* Ge-I, v(Ge)-Fᵢ complex, at the measured lattice, charge +1: r2SCAN meta-GGA average Bader charge of 2 Ge atoms 4.2 Å from the defect center 0.01 e, average Bader charge of 2 Ge atoms 4.3 Å from the defect center -0.01 e